gas-phase reaction Ca(OEt)2 → Ca(OEt) + OEt by CCSD(T)//PBE0-D3(BJ) (remark: not checked against measurements) → bond dissociation enthalpy at 298 K 406.8 kJ/mol
gas-phase reaction ZnMe(CH2Ph) → ZnMe + CH2Ph by ωB97M-V//PBE0-D3(BJ) (remark: this method missed its lab check) → bond dissociation enthalpy at 298 K 253.7 kJ/mol, Gibbs energy of reaction at 298 K and 1 bar 209 kJ/mol, Gibbs energy of reaction at 500 K and 1 bar 176 kJ/mol, Gibbs energy of reaction at 700 K and 1 bar 143 kJ/mol
the gas-phase reaction Zr(NiPr2)(OMe)3 → Zr(OMe)3 + NiPr2 by ωB97M-V//PBE0-D3(BJ) (remark: not checked against measurements) → bond dissociation enthalpy at 298 K 354.8 kJ/mol, Gibbs energy of reaction at 298 K and 1 bar 297 kJ/mol, Gibbs energy of reaction at 500 K and 1 bar 255 kJ/mol, Gibbs energy of reaction at 700 K and 1 bar 212 kJ/mol
gas-phase reaction MgCp2(C2H4) → MgCp2 + C2H4 by CCSD(T)//PBE0-D3(BJ) (remark: not checked against measurements; a ligand is only loosely held) → bond dissociation enthalpy at 298 K 5.1 kJ/mol
the gas-phase reaction SiHCl3 → SiCl3 + H by CCSD(T)//PBE0-D3(BJ) → bond dissociation enthalpy at 298 K 388.1 kJ/mol
gas-phase reaction ZnI2 → ZnI + I by ωB97M(2)//PBE0-D3(BJ) → bond dissociation enthalpy at 298 K 313.5 kJ/mol
gas-phase reaction Mo(iBu)F5 → MoF5 + iBu by CCSD(T)//PBE0-D3(BJ) → bond dissociation enthalpy at 298 K 122.6 kJ/mol
gas-phase reaction GaBr3(PH3) → GaBr3 + PH3 by PBE0-D3(BJ) (remark: this method missed its lab check) → bond dissociation enthalpy at 298 K 67.8 kJ/mol, reaction entropy at 298 K and 1 bar 138 J/(mol K)
gas-phase reaction BH2(OiPr) → BH(OiPr) + H by ωB97M-V//PBE0-D3(BJ) (remark: not checked against measurements) → bond dissociation enthalpy at 298 K 438.7 kJ/mol, Gibbs energy of reaction at 298 K and 1 bar 403 kJ/mol, Gibbs energy of reaction at 500 K and 1 bar 378 kJ/mol, Gibbs energy of reaction at 700 K and 1 bar 353 kJ/mol
the gas-phase reaction ZnH(iPr) → ZnH + iPr by CCSD(T)//PBE0-D3(BJ) (remark: the same calculation in ωB97M-V missed its lab check) → bond dissociation enthalpy at 298 K 281.1 kJ/mol
the gas-phase reaction Hf(NMe2)3(OMe) → Hf(NMe2)2(OMe) + NMe2 by ωB97M(2)//PBE0-D3(BJ) (remark: not checked against measurements) → bond dissociation enthalpy at 298 K 393.4 kJ/mol
gas-phase reaction W(NtBu)2H2 → W(NtBu)2H + H by PBE0-D3(BJ) (remark: not checked against measurements) → bond dissociation enthalpy at 298 K 330.2 kJ/mol, reaction entropy at 298 K and 1 bar 124 J/(mol K)
gas-phase reaction SiCl4(PH3) → SiCl4 + PH3 by ωB97M-V//PBE0-D3(BJ) (remark: not checked against measurements; a ligand is only loosely held) → bond dissociation enthalpy at 298 K 3.1 kJ/mol, Gibbs energy of reaction at 298 K and 1 bar -21 kJ/mol, Gibbs energy of reaction at 500 K and 1 bar -42 kJ/mol, Gibbs energy of reaction at 700 K and 1 bar -63 kJ/mol
gas-phase reaction ReCp(C2H4)(CO)2 → ReCp(CO)2 + C2H4 by r2SCAN-D4//PBE0-D3(BJ) (remark: not checked against measurements) → bond dissociation enthalpy at 298 K 222.1 kJ/mol
gas-phase reaction AgCp → Ag + Cp by CCSD(T)//PBE0-D3(BJ) (remark: not checked against measurements) → bond dissociation enthalpy at 298 K 155.6 kJ/mol
gas-phase reaction SnCpMe3 → SnMe3 + Cp by r2SCAN-D4//PBE0-D3(BJ) (remark: not checked against measurements) → bond dissociation enthalpy at 298 K 222.8 kJ/mol
gas-phase reaction SeF2 → SeF + F by PBE0-D3(BJ) → bond dissociation enthalpy at 298 K 341.3 kJ/mol, reaction entropy at 298 K and 1 bar 121 J/(mol K)
gas-phase reaction In(acnac)3 → In(acnac)2 + acnac, acnac: 4-methylamino-3-penten-2-onato by ωB97M-V//PBE0-D3(BJ) (remark: not checked against measurements) → bond dissociation enthalpy at 298 K 367.2 kJ/mol, Gibbs energy of reaction at 298 K and 1 bar 296 kJ/mol, Gibbs energy of reaction at 500 K and 1 bar 247 kJ/mol, Gibbs energy of reaction at 700 K and 1 bar 200 kJ/mol
gas-phase reaction GeH3Me → GeH2Me + H by r2SCAN-D4//PBE0-D3(BJ) → bond dissociation enthalpy at 298 K 344.1 kJ/mol
gas-phase reaction AsMe2(iPr) → AsMe2 + iPr by ωB97M(2)//PBE0-D3(BJ) → bond dissociation enthalpy at 298 K 261.5 kJ/mol
gas-phase reaction WCl3 → WCl2 + Cl by PBE0-D3(BJ) (remark: a ground state's spin is unsure) → bond dissociation enthalpy at 298 K 428.2 kJ/mol, reaction entropy at 298 K and 1 bar 135 J/(mol K)
gas-phase reaction SiH2(PMe3) → SiH2 + PMe3 by ωB97M-V//PBE0-D3(BJ) (remark: not checked against measurements) → bond dissociation enthalpy at 298 K 157.9 kJ/mol, Gibbs energy of reaction at 298 K and 1 bar 116 kJ/mol, Gibbs energy of reaction at 500 K and 1 bar 87 kJ/mol, Gibbs energy of reaction at 700 K and 1 bar 59 kJ/mol
gas-phase reaction GaH2(CF3) → GaH(CF3) + H by ωB97M(2)//PBE0-D3(BJ) (remark: not checked against measurements) → bond dissociation enthalpy at 298 K 339.5 kJ/mol
gas-phase reaction Hf(NMe2)3(OH) → Hf(NMe2)2(OH) + NMe2 by PBE0-D3(BJ) (remark: not checked against measurements) → bond dissociation enthalpy at 298 K 369.5 kJ/mol, reaction entropy at 298 K and 1 bar 184 J/(mol K)